cubic spinel cadmium indium oxide, on the r2SCAN structure
functional: HISS
calculated min. direct gap: 3.54 eV

antifluorite dipotassium selenide [Fm-3m, no. 225], on the r2SCAN+rVV10 structure
functional: QSGW
calculated min. direct gap: 5.21 eV